Computed values

1. ordered Zr0.5Ti0.5O2 (space group C2/m), antimony on the titanium site, substitution level 1/6: DFT (PBE) (remark: doubtful: it includes the strain energy of another functional's geometry) substitution energy 7.50 eV
2. MoTiTa2S8 (space group Pmm2): r2SCAN+rVV10 density of states within about 0.4 eV of the Fermi energy 0.563 states/eV per atom
3. LiPSe2 (space group Cc), ε_biaxial = +2.4%, strain plane (100) in the ordered-cell basis: HSE06@PBE theoretical widest band gap in the vicinity of the Fermi level 1.773 eV, theoretical gap between the highest occupied and lowest unoccupied levels 1.773 eV
4. Au2Sc3CsTe6(110) (space group C2/m), d_slab = 8.0 Å: PET-OMat-S (machine-learned potential) surface energy per unit area 0.24 J/m^2
5. rutile-type ZrO2 (space group P42/mnm), (001) surface, 9.7 Å film: DFT (PBEsol) electron affinity (EA) 2.21 eV [experimental value: ZrO2 (phase not stated): electron affinity 2.5 eV]
6. SnGe3Se2Te2 (space group P1), neutral Ge vacancy (site 3 of 3), 32-atom cell, from the pure elements: DFT (PBEsol) (remark: doubtful) defect formation energy 0.43 eV
7. ordered Sc0.5In0.5N(110) (space group P4/mmm), d_slab = 4.6 Å: r2SCAN meta-GGA (remark: doubtful: it includes the strain energy of another functional's geometry) surface energy per unit area 1.06 J/m^2
8. ZnK4PAs(11-20) (space group R3m), d_slab = 5.6 Å: DFT (PBEsol) surface energy per unit area 0.25 J/m^2
9. ordered NiS0.5Se0.5 (space group P-6m2): PET-OMat-S (machine-learned potential) (remark: without LO-TO splitting) highest-frequency Γ mode without LO–TO splitting 224 cm-1
10. HfTi4VN6 (space group P3m1), O substituting for N (site 2 of 6), 16.7% O: r2SCAN meta-GGA density of states within about 0.4 eV of the Fermi energy 0.470 states/eV per atom
11. MoWGeSi3 (space group P4mm), lead on the molybdenum site, substitution level 1/4: PBE+rVV10L density of states within about 0.4 eV of the Fermi energy 0.334 states/eV per atom
12. MnB2 (space group P6/mmm), neutral boron-site vacancy, 24-atom supercell, B-rich conditions: DFT-LDA (remark: doubtful: it includes the strain energy of another functional's geometry) defect formation energy 0.71 eV
13. GeC7 (space group P-43m), neutral C-on-Ge antisite, 64-atom cell, Ge-rich: PET-OMat-S (machine-learned potential) defect formation energy -4.98 eV
14. HfTi3S4O4 (space group Cmmm): DFT (PBE) D_calc 4.719 g/cm³, average nearest-neighbor distance ⟨dNN⟩ 2.141 Å, a-axis length 6.694 Å, unit cell dimension b 8.645 Å, c-axis lattice parameter 6.254 Å, average distance between O and its 3 nearest neighbours 2.033 Å
15. Cr3Si (space group Pm-3n): MACE-MPA-0 (machine-learned potential) heat of formation -0.33 eV atom⁻¹ [experimental value: formation enthalpy -30 kcal/mol (298 K)]
16. Ti4CN(100) (space group I-4m2), d_slab = 6.2 Å: DFT (PBEsol) surface energy per unit area 2.06 J/m^2